Calculated properties

When BaBiRuO₆ (P312, no. 149) (temperature: 300 K) is calculated with DFT (r2SCAN), the cubic forces at classical thermal displacements percent of harmonic is 15, the four phonon percent of heat carrying phonons scattering is 7 and the tunnelling percent of conductivity is 4.